{"compound": "BaPdGe3", "space_group": "#107", "method": "r²SCAN", "energy of formation [eV per atom]": -0.58}